Calculated properties

formula & symmetry & case & theory & result \\
\hline
Ti4TaCo3 & P4/mmm & +0.8% uniaxial strain along [110] & r²SCAN & DOS within ~0.2 eV of E$_F$ 0.966 states/eV per atom; strain-induced change in total energy 0.357 meV atom⁻¹; σ$_{uniaxial}$ (tensile > 0) 1.206 GPa \\
orthorhombic Zn$_3$Hg$_2$S$_4$Se & No. 44 & - & rev-vdW-DF2 & calculated min. direct gap 0.347 eV \\